Sn substituting for V in TaVO5 (Pnma) (1 in 4) was studied in r2SCAN (remark: doubtful: the moment doesn't fit the electron count, so bands are partly filled on this k-mesh), where its net μ_spin per cell equals 0.500 Bohr magnetons and its max. atomic spin moment ms equals 0.177 Bohr magnetons.
Within vdW-DF2, a neutral vacancy on the gallium sublattice (12-fold site) in UFeGa5 (P4/mmm, no. 123) (28-atom cell) is found to have a density of states within about 0.4 eV of the Fermi energy of 0.953 states/eV per atom, a near-EF spin polarization of 23.22 %, a net μ_spin per cell of 6.008 Bohr magnetons and a max. atomic spin moment ms of 1.623 Bohr magnetons.
The (100) face of LaScP (I4/mmm, no. 139) (8.3 Å film) was studied in r2SCAN, where its E_vac − EF equals 2.98 eV.
Lead at the tin position in Ru4Zn2SnGe (P4/mmm, no. 123) (1 in 4) was studied in r2SCAN+rVV10+SOC (remark: doubtful: it includes the strain energy of another functional's geometry), where its substitutional energy equals 1.58 eV.
The (110) face of PdAu3Al (C2/m, no. 12) (11.4 Å film) was studied in r2SCAN, where its E_vac − EF equals 4.76 eV.
Ta2NbW3 (Cmmm, no. 65) was studied in r2SCAN, where its density of states within about 0.4 eV of the Fermi energy equals 0.711 states/eV per atom.
Hf2V3Co (R-3m) was studied in HSE03 (remark: doubtful: the average over energy may be far from the value at the Fermi level itself, and can even change the other way), where its density of states within about 0.4 eV of the Fermi energy equals 0.631 states/eV per atom.
A neutral vacancy on the zinc sublattice in ZnNi2Se4 (I41/amd, no. 141) (28-atom cell) was studied in HSE06, where its density of states within about 0.4 eV of the Fermi energy equals 0.503 states/eV per atom.
A sheet of Ge2Te3 (P-31m, no. 162) (1 layer) was studied in r2SCAN+rVV10, where its cleaving energy equals 0.35 J/m^2.
Within PBEsol+D3(BJ), the (11-20) face of Sr2NH (R-3m, no. 166) (13.2 Å film) is found to have a calculated band-gap energy of 1.12 eV.
Within r2SCAN, In3Te (R-3m, no. 166) is found to have a volume per atom of 29.5 Å^3/atom.
DySe (Fm-3m) was studied in PBEsol, where its cell parameter a equals 5.759 Å, its ρ equals 8.399 g cm⁻³, its average nearest-neighbor distance equals 2.879 Å and its min. internuclear distance equals 2.879 Å. Experimentally, DySe (Fm-3m) has a = 5.69 Å (NaCl type, 298 K).
Within r2SCAN, a neutral Au-on-Nb antisite in TiNbAu (P4/nmm) (24-atom cell) is found to have an average displacement of first-nearest-neighbor atoms away from the defect site of 0.021 Å and a maximum atomic displacement in the host lattice of 0.067 Å.
Within PET-OMat-S (machine-learned potential), gallium at the indium position in Ti2In (Cmcm, no. 63) (1 in 12) is found to have a substitutional energy of -0.51 eV.
Within HSE06, iodine at the tellurium position (6-fold site) in a sheet of Bi3Te4 (25% I) (remark: doubtful) is found to have a density of states within about 0.4 eV of the Fermi energy of 0.477 states/eV per atom.
Within PBEsol, Na2MoF6 (P-31m, no. 162) is found to have a density of states within about 0.4 eV of the Fermi energy of 0.463 states/eV per atom, a near-EF spin polarization of 100 % and a max. atomic spin moment ms of 1.246 Bohr magnetons.